DFT results

formula	case	method	remark	energy required for desorption of the etch product [eV]
amorphous HfO2 with 6.7 F per nm²	reaction Hf(OCH3)4* → Hf vacancy + Hf(OCH3)4(g) at a top Hf atom (originally bonded to 5 F and 1 O), 1.19 nm² cell	RPBE//r2SCAN+rVV10	not checked against measurements; one patch of a glass that a learned potential made; the surface is metastable, as it has a lower form	2.03
α-AlF3(01-12) with one extra AlF3 formula unit	reaction Al(hfac)2* + F* → AlF(hfac)2(g) at the added Al atom (originally bonded to 5 F), lateral cell area of 1.92 nm²	HSE06-D3(BJ)//r2SCAN+rVV10	not checked against measurements; crowded by its periodic images	3.16